Calculated properties

With DFT-LDA, we obtain for wurtzite ZnS with Ca on 4.17% of the cation sites (stress-free, one quasi-random Zn46Ca2S48 cell) (remark: not checked against measurements) an a of 3.766 Å and a cell length c of 6.170 Å. Calculations on the reaction Al(C2H5)3* → Al(C2H5)2* + C2H5* on Al/Sc-terminated Al3Sc(111) precovered with 5.2 I per nm² (lateral cell area: 1.16 nm²) with harmonic transition-state theory on optB88-vdW//rev-vdW-DF2 (remark: the same calculation in rev-vdW-DF2 missed its lab check on clean surfaces' barriers; the saddle has no imaginary mode on a rigid slab; may be too fast, as any rise to the separated fragments isn't counted) yield a base-10 logarithm of the forward reaction rate constant in s⁻¹ at 200 °C of 6.7, a base-10 logarithm of the forward reaction rate constant in s⁻¹ at 300 °C of 7.5 and a base-10 logarithm of the forward reaction rate constant in s⁻¹ at 400 °C of 8.1. With rev-vdW-DF2, we obtain for an ordered monolayer of the thiol C7H8S (R-SH → RS* + ½ H2, R = benzyl) on bare Cu(100) (5.26 molecules per nm², 2 per cell) (remark: not checked against measurements; without the metal adatoms that real thiolates bind) a reaction energy per molecule relative to the uncoated surface and gas-phase molecules (negative = favorable) of -1.67 eV and a monolayer formation energy per unit area from the uncoated surface and the gas (negative if favourable) of -8.8 eV/nm². With r²SCAN+rVV10, we obtain for a single Ru adatom on a monolayer of Ru adopting the in-plane lattice of Pt(111) (remark: this method missed its lab check on metal adatoms; the slab's magnetism may be an artefact; the added element's arrangement is assumed) an adatom adsorption energy E_ads (gas-phase atom as zero, negative if bound) of -6.284 eV. With r²SCAN ΔSCF, we obtain for a Ga atom (with a share of the trapped electrons; neighbours O at 1.86, 1.93 and 1.93 Å; nearest metal Ga at 2.45 Å; 2.62 Å from the defect) at interstitial H (charge -1; as a hydroxyl; nearest metals Zn at 2.5 Å, In at 2.6 Å, In at 2.6 Å, Ga at 2.6 Å and In at 2.9 Å) in a-InGaZnO (In:Ga:Zn = 3:1:1) (remark: not checked against measurements; a learned potential made the glass; metals trap two of the electrons, and in HSE06 such forms are almost never as stable as charge +1; includes a lasting rearrangement of the glass; without the cell's charged background, about 0.2 eV higher per unit of positive charge) a Ga 2p XPS binding energy shift vs. the mean over Ga atoms in the defect-free film of -0.48 eV. With HISS, we obtain for a Si vacancy with added H near the interface of Si4O5N2 on Si(001) (1.0 Å into the Si from interface 1) (remark: one site in one model; its rebonding leaves an atom further out short of a bond; the passivant doesn't stay bonded at the defect; not checked against measurements) a binding energy Eb referenced to an isolated H atom, positive for a bound state, with the defect charge unchanged at +2 of 2.38 eV. With RPBE//rev-vdW-DF2, we obtain for MoI4 adsorbed on the Si-terminated Mo3Si(110) surface pre-covered by 17.7 Mo nm⁻² (lateral cell area: 1.35 nm²) (remark: the same calculation in rev-vdW-DF2 missed its lab check on clean surfaces; an adsorbed state may be short-lived; it may split as it lands) an adsorption energy E_ads (negative = bound) of -5.07 eV. With non-spin-polarized r²SCAN+rVV10//rev-vdW-DF2 in VASP, we obtain for the Hf(NH)Br3* → Hf(NH)Br2* + Br* reaction on HfN(100) (remark: the same calculation in rev-vdW-DF2 missed its lab check; these minima needn't be the lowest) a forward activation energy from the local minimum immediately preceding the transition state of 0.765 eV and an ETS − E(local minimum just after the TS) of 0.072 eV. Calculations on N on O's site next to N on O's site in InGaZnO4 (space group P2/m) (Ga and Zn ordered in rows, charge +2, spin 1, on the O site with 2 Ga and 2 Zn at a mean 1.99 Å and the O site with 3 In and 1 Zn at a mean 2.12 Å, about C1 symmetry) with DD-PBE0 on HSE06 geometries (remark: the ground state is unsure) yield a net unpaired spin on all gallium atoms combined of 0.06 electrons, a net unpaired spin on all indium atoms combined of 0.04 electrons, a net unpaired spin on all nitrogen atoms combined of 1.65 electrons, a net unpaired spin on all oxygen atoms combined of 0.15 electrons and a net unpaired spin on all zinc atoms combined of 0.09 electrons. Calculations on the reactant complex of the gas-phase oxidative addition W(CO)5 + PH3 → WH(PH2)(CO)5 (singlet) with PBE0-D3(BJ)//ωB97X-D3(BJ) (remark: not checked against measurements) yield a ΔH_298 with respect to the isolated reactants of -164.5 kJ/mol. With RPBE, we obtain for Mg diffusing along the Ir(111)/TiN(111) CSL interface (Ti termination) (16:13 coincidence cell, rotation angle 13.9°, TiN strained by 0.8% and 0.8%) (remark: the same calculation in r2SCAN missed its lab check; an idealized interface) an excess energy of Mg on a substitutional site over the most favorable Mg configuration there of 0.00 eV. With GGA-PBEsol, we obtain for the {100}-microfaceted close-packed step (A step) on the (111) surface of Ni (space group Fm-3m) (obtained from the unreconstructed stepped (557) surface with single-layer steps and 12.0 Å terraces) a decrease in step formation energy per step period upon structural relaxation of 51 meV, an excess broken bonds over the flat terrace per repeat unit of the step edge (bond length ≤ 2.94 Å) of 2, a repeat distance along the step of 2.45 Å and a height difference between adjacent terraces of 2.00 Å.